First-principles data

Ti3Mn2Ga in #123 was studied in DFT (r2SCAN), where its per-atom electron population of the occupied Ga(4p) states equals 2.6 and its Ga 4p-band center vs. EF (occupied states) equals -2.92 eV. Ca4Nb2O9 in P-1 was studied in DFT (r2SCAN), where its per-atom electron population of the occupied Nb(4d) states equals 2.6, its niobium 4d band centre (filled states only, valence band top at zero) equals -3.51 eV, its per-atom electron population of the occupied O(2p) states equals 5.1 and its oxygen 2p band centre (filled states only, valence band top at zero) equals -1.96 eV. Within DFT (r2SCAN), CrB2 in P63/mmc is found to have a per-atom electron population of the occupied Cr(3d) states of 5.1, a Cr 3d-band center vs. EF (occupied states) of -2.86 eV, a per-atom electron population of the occupied B(2p) states of 2.5 and a B 2p-band center vs. EF (occupied states) of -5.61 eV. LaIrGaN in #129 was studied in DFT (r2SCAN), where its per-atom electron population of the occupied La(5d) states equals 1.5, its La 5d-band center vs. EF (occupied states) equals -3.21 eV, its per-atom electron population of the occupied La(4f) states equals 0.2, its La 4f-band center vs. EF (occupied states) equals -2.50 eV, its per-atom electron population of the occupied Ir(5d) states equals 8.0 and its Ir 5d-band center vs. EF (occupied states) equals -2.64 eV.